First-principles data

## copper(II) pyrovanadate(001) [C2, #5]
r²SCAN+U+rVV10 results
ionisation energy: 7.2 eV